DFT results

Task: estimate the DFT-PBE result for GeSi5 (P3m1, no. 156) (uniaxial strain ε = -2% along [0001]).
Answer: calculated band gap 0.40 eV